Simulation summary

DD-PBE0 on HSE06 geometries gives the N–Zn complex (N_O–Zn_In) in cubic In₂O₃ (charge +3, spin 1/2, on the In site with 6 O at a mean 2.19 Å, about C1 symmetry, nucleus: In with 6 O at 2.12 to 2.31 Å, 3.39 Å from the atom with the most spin) (remark: the isotropic part lacks core polarization) an isotropic hyperfine coupling constant a_iso for ¹¹⁵In of 44.0 MHz and an axial hyperfine parameter b for indium-115 (with A∥ = a + 2b) of 4.89 MHz.
DD-PBE0 on HSE06 geometries predicts that the S–vacancy complex (S_P–V_P) in zinc-blende InP (space group F4̄3m, cubic) (charge +1, spin 1/2, about C1 symmetry, nucleus: In with 2 P at 2.63 to 2.71 Å and 2 In at 3.22 to 3.23 Å, 3.22 Å from the atom with the most spin) (remark: this charge is never the stable one; the isotropic part lacks core polarization) has an isotropic hyperfine coupling constant a_iso for ¹¹⁵In of -214 MHz and an axial hyperfine parameter b for indium-115 (with A∥ = a + 2b) of 59.3 MHz.